crystal & symmetry & method & magnetic moment per atom [μ_B/atom] \\
\hline
monoclinic Y5Ir & C2/m & DFT (r2SCAN) & 0.00 \\
hexagonal Mn4AuSiC2 & P-6m2 & DFT (r2SCAN) & 0.00 \\
monoclinic AgMn(SO4)2 & C2/m & r2SCAN+U & 0.00 \\
rhombohedral KAg3VTe4 & R3m & r2SCAN+rVV10 & 0.11 \\
orthorhombic BaNiPu2N4 & Cmcm & DFT (r2SCAN) & 0.75 \\
monoclinic RbIn2UBr8 & P2/m & r2SCAN+rVV10 & 0.00 \\
tetragonal CoNi12Ge3 & P4/mmm & DFT (r2SCAN) & 0.34 \\
monoclinic NiMn2Se3 & P2_1/m & r2SCAN+rVV10 & 0.00 \\